Cs₂UO₄ (#139) by DFT-r2SCAN => shear modulus 24 GPa, Young's modulus 62 GPa
Ca₂Pd₃Al (#166) by DFT-r2SCAN => shear modulus 37 GPa, Young's modulus 99 GPa